Calculated properties

Ti₄Al₃ in P6/mmm, +2% uniaxial strain along [11-20], other dimensions held by GGA-PBEsol -> D(E) averaged from about 0.2 eV below to about 0.2 eV above EF 0.607 states/eV per atom, energy difference ΔE with respect to the unstrained lattice 5.051 meV per atom, σ_uniaxial (tensile > 0) 4.928 GPa
ordered InP₀.₅Sb₀.₅ in P4̄m2, at 1.5 GPa by GGA-PBEsol (remark: doubtful) -> D(E) averaged from about 0.2 eV below to about 0.2 eV above EF 0.384 states/eV per atom